{"compound": "orthorhombic intermetallic Ir₅AuZn₆", "space_group": "Immm", "system": "neutral gold antisite on the iridium site (site 3 of 3), 24 atoms per supercell", "method": "r2SCAN+SOC", "D(E) averaged from about 0.4 eV below to about 0.4 eV above EF [states/eV per atom]": 0.366}
{"compound": "orthorhombic platinum boride Pt₃B", "space_group": "P222₁", "method": "hybrid DFT (HSE06)", "D(E) averaged from about 0.4 eV below to about 0.4 eV above EF [states/eV per atom]": 0.347}
{"compound": "Y5CuTe4", "space_group": "I4/m", "method": "hybrid DFT (HSE06)", "D(E) averaged from about 0.4 eV below to about 0.4 eV above EF [states/eV per atom]": 0.425}
{"compound": "hexagonal close-packed rhodium", "system": "neutral lattice vacancy, 36 atoms per supercell", "method": "DFT-PBEsol", "D(E) averaged from about 0.4 eV below to about 0.4 eV above EF [states/eV per atom]": 1.639}